Within PBEsol, SrPt$_{2}$Zn$_{3}$ in P6/mmm is found to have a near-Fermi-level density of states (DOS, window half-width ≈ 0.4 eV) of 0.362 states/eV per atom.
Ca$_{2}$ScPd$_{3}$As$_{4}$ in P$\bar{4}$m2 was studied in optB88-vdW, where its near-Fermi-level density of states (DOS, window half-width ≈ 0.4 eV) equals 0.383 states/eV per atom.
A neutral Te-on-As antisite defect ($\mathrm{Te_{As}}$) (site 1 of 3) in Sc$_{6}$As$_{5}$Te in C2/m (calculated in a cell of 36 atoms) was studied in PBEsol (remark: doubtful: the average over energy may be far from the value at the Fermi level itself, and can even change the other way), where its near-Fermi-level density of states (DOS, window half-width ≈ 0.4 eV) equals 0.267 states/eV per atom.
Within HSE06, neutral C at an interstitial site ($\mathrm{C_{i}}$) in Sc$_{2}$AgGa in Fm$\bar{3}$m (calculated in a cell of 32 atoms) is found to have a near-Fermi-level density of states (DOS, window half-width ≈ 0.4 eV) of 0.452 states/eV per atom.
A neutral missing Y atom ($\mathrm{v_{Y}}$) in MgYCu$_{4}$ in F$\bar{4}$3m (calculated in a cell of 24 atoms) was studied in rMS-RPBEl, where its near-Fermi-level density of states (DOS, window half-width ≈ 0.4 eV) equals 0.500 states/eV per atom.
CaPd3Au2 in P6/mmm was studied in r²SCAN, where its near-Fermi-level density of states (DOS, window half-width ≈ 0.4 eV) equals 0.511 states/eV per atom.
A neutral Ag vacancy (next to 4 Ag, 5 Hf and 1 Pd) in Hf2PdAg3 in P4mm (24-atom cell) was studied in r2SCAN+SOC, where its near-Fermi-level density of states (DOS, window half-width ≈ 0.4 eV) equals 0.423 states/eV per atom.
A neutral W-on-Mo antisite defect ($\mathrm{W_{Mo}}$) in Ta$_{3}$W$_{2}$Mo$_{3}$ in R$\bar{3}$m (calculated in a cell of 32 atoms) was studied in r²SCAN, where its near-Fermi-level density of states (DOS, window half-width ≈ 0.4 eV) equals 0.542 states/eV per atom.
Within HSE06, a Zr dopant on a Pt site ($\mathrm{Zr_{Pt}}$) in orthorhombic PtSi (25% Zr doping) is found to have a near-Fermi-level density of states (DOS, window half-width ≈ 0.4 eV) of 0.356 states/eV per atom.
A Sb dopant on a Si site ($\mathrm{Sb_{Si}}$) (site 1 of 2) in MoSi$_{7}$C$_{8}$ in I$\bar{4}$m2 (1 out of 14) was studied in LDA, where its near-Fermi-level density of states (DOS, window half-width ≈ 0.4 eV) equals 0.282 states/eV per atom, its net μ$_{spin}$ per cell equals 0.000 μB and its highest spin moment of any atom equals 0.000 μB.
Within r²SCAN, a neutral Ga interstitial in Pt2GaSi in P21/m (32-atom cell) is found to have a near-Fermi-level density of states (DOS, window half-width ≈ 0.4 eV) of 0.205 states/eV per atom.
Within rev-vdW-DF2, a Ga dopant on an In site ($\mathrm{Ga_{In}}$) in BaCu$_{2}$InS$_{4}$ in I$\bar{4}$2m (1 out of 4) is found to have a near-Fermi-level density of states (DOS, window half-width ≈ 0.4 eV) of 0.365 states/eV per atom.
Within r²SCAN, SnGe$_{5}$ in Pmm2 is found to have a near-Fermi-level density of states (DOS, window half-width ≈ 0.4 eV) of 0.039 states/eV per atom.
Within LDA, neutral interstitial Co ($\mathrm{Co_{i}}$) in Sc$_{3}$CoAl$_{5}$ in Amm2 (calculated in a cell of 36 atoms) is found to have a near-Fermi-level density of states (DOS, window half-width ≈ 0.4 eV) of 0.559 states/eV per atom.
Within PBEsol, a neutral C vacancy (site 1 of 2) in Zr8C3N4 in C2/m (30-atom cell) is found to have a near-Fermi-level density of states (DOS, window half-width ≈ 0.4 eV) of 0.302 states/eV per atom.
MgNi$_{6}$Ge$_{6}$ in P6/mmm was studied in r2SCAN+rVV10, where its near-Fermi-level density of states (DOS, window half-width ≈ 0.4 eV) equals 0.438 states/eV per atom.